DFT results

Formula & Case & Functional & Remark & Additional s electron count in the atom's sphere compared with its defect-free value \\
\hline
In$_2$O$_3$ in the amorphous state & In atom (with a share of the trapped electrons; neighbours O at 2.14, 2.14, 2.16 and 2.45 Å; nearest metal In at 2.88 Å; 3.1 Å from the defect) at interstitial H (charge -1; as a hydroxyl; nearest metals In at 2.4 Å, In at 2.5 Å, In at 2.6 Å, In at 2.8 Å and In at 3.1 Å) & DFT (r2SCAN) & a learned potential made the glass; the structure isn't a minimum in HSE06; metals trap two of the electrons, and in HSE06 such forms are almost never as stable as charge +1; includes a lasting rearrangement of the glass & 0.12 \\